Computed values

With PBEsol, we obtain for BaScB2O6 (space group R-3) an electronic density of states near the Fermi level (within about 0.2 eV) of 0.564 states/eV per atom.
Calculations on Mo2Al3 (space group I4/mmm) with r2SCAN yield an electronic density of states near the Fermi level (within about 0.2 eV) of 0.467 states/eV per atom.
Calculations on RuCo2Ni (space group Cm) (at 16 GPa) with r2SCAN yield an electronic density of states near the Fermi level (within about 0.2 eV) of 1.047 states/eV per atom, a Fermi velocity averaged over the Fermi surface of 2.940 10⁵ m/s, a spin polarization near the Fermi level of -28.00 % and a highest spin magnetic moment among all atomic sites of 1.817 Bohr magnetons.
Calculations on V2Rh2GaAl (space group P-6m2) with optB88-vdW yield an electronic density of states near the Fermi level (within about 0.2 eV) of 0.595 states/eV per atom.
With BEEF-vdW, we obtain for Ti7Te (space group Fm-3m) (P = 6 GPa) an electronic density of states near the Fermi level (within about 0.2 eV) of 1.324 states/eV per atom.
With r2SCAN, we obtain for Mn2Fe3Ni2 (space group I4mm) (remark: doubtful: the average over energy may be far from the value at the Fermi level itself, and can even change the other way) an electronic density of states near the Fermi level (within about 0.2 eV) of 0.847 states/eV per atom.
With PBEsol, we obtain for InGa2B2Bi5 (space group R3m) (with the lattice vectors of InGa2B2Sb5) an electronic density of states near the Fermi level (within about 0.2 eV) of 0.194 states/eV per atom.
Calculations on Ti5Cu3 (space group P4/mmm) with PBEsol yield an electronic density of states near the Fermi level (within about 0.2 eV) of 0.812 states/eV per atom, a G_Hill of 51.01 GPa, an aggregate Young's modulus Y (VRH) of 136.2 GPa, a second-order elastic constant C11 of 196.8 GPa, a second-order elastic constant C12 of 84.67 GPa and a second-order elastic constant C13 of 127.3 GPa.
With WC, we obtain for Nb3TiN3 (space group Immm) an electronic density of states near the Fermi level (within about 0.2 eV) of 0.473 states/eV per atom.
With PBEsol, we obtain for AgGa (space group Pm-3m) an electronic density of states near the Fermi level (within about 0.2 eV) of 0.369 states/eV per atom and a Fermi velocity averaged over the Fermi surface of 11.08 10⁵ m/s.
Calculations on Ti2PdAuGa4 (space group Amm2) (with the lattice vectors of Sc2PdAuGa4) with WC yield an electronic density of states near the Fermi level (within about 0.2 eV) of 0.744 states/eV per atom.
With PBEsol, we obtain for RuGaCl6 (space group R-3) (-3% biaxial strain in the (0001) plane) an electronic density of states near the Fermi level (within about 0.2 eV) of 0.566 states/eV per atom, a spin polarization near the Fermi level of -57.30 %, a highest spin magnetic moment among all atomic sites of 0.605 Bohr magnetons, a strain energy E_s of 8.603 meV per atom and a mean in-plane normal stress in the tension-positive convention of -2.460 GPa.
Calculations on SrMoF6 (space group R-3m) with r2SCAN yield an electronic density of states near the Fermi level (within about 0.2 eV) of 0.739 states/eV per atom, a spin polarization near the Fermi level of 100 % and a highest spin magnetic moment among all atomic sites of 1.736 Bohr magnetons.
Calculations on CsCl-type ruthenium aluminide (under biaxial strain of +1.6% in the (110) plane, other dimensions fixed) with LDA yield an electronic density of states near the Fermi level (within about 0.2 eV) of 0.788 states/eV per atom, a Fermi velocity averaged over the Fermi surface of 5.605 10⁵ m/s, a strain energy E_s of 10.81 meV per atom and a mean in-plane normal stress in the tension-positive convention of 8.105 GPa.
Calculations on TaTi2W3Al2 (space group C2) with PBEsol yield an electronic density of states near the Fermi level (within about 0.2 eV) of 1.112 states/eV per atom.
Calculations on CoCr2Se4 (space group C2/m) with vdW-DF-C09 yield an electronic density of states near the Fermi level (within about 0.2 eV) of 0.458 states/eV per atom, a spin polarization near the Fermi level of 42.55 % and a highest spin magnetic moment among all atomic sites of 3.060 Bohr magnetons.
With HSE06, we obtain for Co2Ag2Ir3 (space group Cm) (under biaxial strain of -0.8% in the (001) plane) (remark: doubtful: it relaxed to a cell whose proportions differ from the given one's by over 8%) an electronic density of states near the Fermi level (within about 0.2 eV) of 0.317 states/eV per atom, a spin polarization near the Fermi level of -2.81 %, a highest spin magnetic moment among all atomic sites of 2.341 Bohr magnetons, a strain energy E_s of 1.628 meV per atom and a mean in-plane normal stress in the tension-positive convention of -2.265 GPa.
Calculations on FeAg8 (space group I4/mmm) with PBEsol yield an electronic density of states near the Fermi level (within about 0.2 eV) of 0.710 states/eV per atom, a spin polarization near the Fermi level of -64.77 % and a highest spin magnetic moment among all atomic sites of 2.971 Bohr magnetons.
With SCAN, we obtain for MnFeCo3Ni3 (space group P4mm) (under biaxial strain of +2.4% in the (001) plane) an electronic density of states near the Fermi level (within about 0.2 eV) of 0.636 states/eV per atom, a spin polarization near the Fermi level of -54.81 % and a highest spin magnetic moment among all atomic sites of 3.425 Bohr magnetons.
Calculations on SrCu4P3 (space group P4/mmm) with HSEsol yield an electronic density of states near the Fermi level (within about 0.2 eV) of 0.215 states/eV per atom.
With LDA, we obtain for Sn3S2Te4 (space group P3m1) an electronic density of states near the Fermi level (within about 0.2 eV) of 0.358 states/eV per atom.
Calculations on Ni7Sn (space group P-6m2) with BLYP yield an electronic density of states near the Fermi level (within about 0.2 eV) of 1.535 states/eV per atom, a spin polarization near the Fermi level of -62.05 % and a highest spin magnetic moment among all atomic sites of 0.557 Bohr magnetons.
With LAK, we obtain for Ru2AgCu5 (space group P3m1) (+3% uniaxial strain along [0001], other dimensions held) an electronic density of states near the Fermi level (within about 0.2 eV) of 0.737 states/eV per atom, a strain energy E_s of 6.731 meV per atom and an applied uniaxial stress (σ > 0 for tension) of 6.035 GPa.
Calculations on MnCoB2 (space group Pmc21) (at 4 GPa) with LDA yield an electronic density of states near the Fermi level (within about 0.2 eV) of 0.929 states/eV per atom, a spin polarization near the Fermi level of 10.06 % and a highest spin magnetic moment among all atomic sites of 0.653 Bohr magnetons.